N12 run on Lu₂ScAlO₆ (C2/m), ε_[010] = +1.5%, uniaxial finished: conduction-band effective mass = 0.61 mₑ
PET-OMAD-S (machine-learned potential) run on Ta4W2Mo3 (P-3m1) finished: E_f = -0.14 eV/atom